We ran ωB97M-V/C-PCM//B3LYP-D4 on the aqueous cleavage of the In-O bond of In(OH)2(H2O)-OZn(OH)(H2O)2 (a cluster model of an oxide of In, Ga, Zn or Sn, such as IGZO or ITO) by HF2⁻ (3 additional explicit waters, etchant concentration 1 mol/L, via initial coordination of the entering group to the metal) (remark: this method missed its lab check; the change with temperature is unreliable; the metal has fewer neighbors than in many solids, so may react far more easily than its film; the metal may hold too few waters; ωB97M-V's barriers on metals are below measured ones; forms with a further bridge, which can be much lower, were left out) and found that its decadic logarithm of the Eyring–Polanyi rate per bond in s⁻¹ at 80 °C with etchant at 1 mol dm⁻³ is 7.4.

When the aqueous cleavage of the Ge-H bond of GeH(GeH3)2-H (a cluster model of germanium) by HF2⁻ (6 further explicit waters, etchant at 1 mol/L, direct path with no adduct) is calculated with PBE0-D3(BJ)/SMD//B3LYP-D4 (remark: this method missed its lab check; the change with temperature is unreliable; ωB97M-V's barriers for Ge and SiGe are far above those from measured etch rates), the decadic logarithm of the Eyring–Polanyi rate per bond in s⁻¹ at 80 °C with etchant at 1 mol dm⁻³ is -8.0.